Simulation summary

We ran DFT (r2SCAN) on GeLa2Ru2Si [P4mm] (under an applied pressure of 4 GPa) (remark: without LO-TO splitting) and found that its maximum zone-center phonon frequency (no LO-TO splitting) is 352 cm^-1.
When Y6WO12 [R-3] (+1.2% uniaxial strain along [0001]) is calculated with PET-MAD-S 1.6 (machine-learned potential) (remark: without LO-TO splitting), the maximum zone-center phonon frequency (no LO-TO splitting) is 779 cm^-1.